First-principles data

Compound, Case, Theory, Remark, VBM depth below vacuum [eV]
In5GaSe6, 2D slab, r2SCAN, doubtful, 6.11
Hf3ZrSe8, "2D slab, in-plane strain: +2.25%, biaxial", RPBE+SOC, -, 5.53